Calculated properties

an isolated pair of neutral Mn and Co atoms, lowest electronic state found, relative to the separate atoms; scalar-relativistic MP2 (remark: not checked against measurements; less sure, as one determinant describes the pair poorly; far from CCSD(T), as second order isn't enough); potential energy of interaction with the atoms 1.4 Å apart -0.846 eV; potential energy of interaction with the atoms 1.5 Å apart -0.776 eV; potential energy of interaction with the atoms 1.6 Å apart 0.413 eV